Calculated properties

| Formula | Case | Functional | Remark | D_0 [eV] |
|---|---|---|---|---|
| gas-phase MgBr(OH) fragmentation yielding MgBr and OH | - | CCSD(T)//ωB97X-D3(BJ) | not checked against measurements | 4.70 |
| gas-phase dissociation SiH3(NMe2) → SiH2(NMe2) + H | - | PBE0-D3(BJ)//ωB97X-D3(BJ) | not checked against measurements | 3.56 |
| gas-phase dissociation SeMe2 → SeMe + CH3 | - | B2GP-PLYP-D3(BJ)//ωB97X-D3(BJ) | not checked against measurements | 2.55 |
| the gas-phase dissociation SnCl3(StBu) → SnCl3 + StBu | - | r2SCAN-D4//ωB97X-D3(BJ) | not checked against measurements | 2.68 |
| the gas-phase dissociation InH3(PH3) → InH2(PH3) + H | - | r2SCAN-D4//ωB97X-D3(BJ) | not checked against measurements | 2.97 |
| gas-phase dissociation MoCpMe(CO)3 → MoMe(CO)3 + Cp | - | PBE0-D3(BJ)//ωB97X-D3(BJ) | not checked against measurements | 4.02 |
| cleavage of the CFClI–Cl bond in gas-phase CFCl2I | - | PBE0-D3(BJ)//ωB97X-D3(BJ) | not checked against measurements | 3.05 |
| gas-phase dissociation SnCl2(PMe3) → SnCl(PMe3) + Cl | - | B2GP-PLYP-D3(BJ)//ωB97X-D3(BJ) | not checked against measurements | 3.99 |
| the gas-phase dissociation HfCl3(OMe) → HfCl2(OMe) + Cl | - | PBE0-D3(BJ)//ωB97X-D3(BJ) | not checked against measurements | 5.24 |
| the gas-phase dissociation ZrCl4(OH2) → ZrCl3(OH2) + Cl | - | ωB97M-V//ωB97X-D3(BJ) | not checked against measurements | 4.71 |
| gas-phase dissociation InMe3(CO) → InMe2(CO) + CH3 | - | CCSD(T)//ωB97X-D3(BJ) | not checked against measurements | 2.78 |
| the gas-phase dissociation CHF=CF → C2F2 + H | parent molecule: 1,2-difluorovinyl radical | r2SCAN-D4//ωB97X-D3(BJ) | not checked against measurements | 3.00 |